First-principles data

| Formula | Symmetry | System | Method | Result |
|---|---|---|---|---|
| Nb₄SiTe₄ | Pbam, No. 55 | at 600 kelvin | r2SCAN+rVV10 | median speed (heat carriers along the worst direction) 1.2 km/s; median lifetime (heat carriers along the worst direction) 84 ps |
| CoSF | P2/m, No. 10 | at 300 kelvin | DFT-r2SCAN | median speed (heat carriers along the best direction) 2.6 km/s; median lifetime (heat carriers along the best direction) 4.6 ps |